We ran rev-vdW-DF2 on Zn at the Al position (8-fold site) in BaGa4Al3 (P4/mmm, No. 123) (1 in 12) and found that its electronic density of states near the Fermi level (within about 0.4 eV) is 0.287 states/eV per atom.
When TiSnPt2Se8 (C2/m, No. 12) is calculated with DFT-LDA, the electronic density of states near the Fermi level (within about 0.4 eV) is 0.285 states/eV per atom.